Simulation summary

gas-phase ion-pair formation e⁻ + GaMe3(NMe3) → GaMe2(NMe3)⁺ + CH3⁻ + e⁻ by PBE0-D3(BJ)//ωB97X-D3(BJ) (remark: not checked against measurements) → thermochemical threshold Eth(0 K) 8.02 eV
gas-phase ion-pair formation e⁻ + ZnEt(tBu) → Zn(tBu)⁺ + C2H5⁻ + e⁻ by PBE0-D3(BJ)//ωB97X-D3(BJ) (remark: not checked against measurements) → thermochemical threshold Eth(0 K) 9.49 eV
dissociative ionization of gaseous RuOBr2 into RuOBr + Br⁺ + 2 e⁻ by electron impact by PBE0-D3(BJ)//ωB97X-D3(BJ) (remark: not checked against measurements; a ground state's spin is unsure) → thermochemical threshold Eth(0 K) 14.72 eV
gas-phase dissociative ionization e⁻ + SiMe2(NH2)2 → SiMe(NH2)2 + CH3⁺ + 2 e⁻ by PBE0-D3(BJ)//ωB97X-D3(BJ) (remark: not checked against measurements) → thermochemical threshold Eth(0 K) 13.79 eV